DFT results

With optB88-vdW//rev-vdW-DF2, we obtain for N2H4* → NH2NH* + H* on Rh(111) with 2.5 Me-amd per nm² (1.57 nm² cell, Me-amd: N,N'-dimethylacetamidinate) (remark: the same calculation in rev-vdW-DF2 missed its lab check on clean surfaces' barriers; any barrier to entering the layer is left out) a TS energy vs. gas-phase reactant of -0.48 eV.